LiPtIn2 (No. 225) | vdW-DF | softest optical mode frequency at q = 0 (negative if unstable) 90.46 cm⁻¹